When neutral antisite P on the Ga sublattice (P_Ga) (site 2 of 6) in Ga3PAs2 (P3m1) (36-atom cell) is calculated with r2SCAN (remark: doubtful), the net spin moment of the cell is 0.001 μB and the largest spin moment on one atom is 0.000 μB.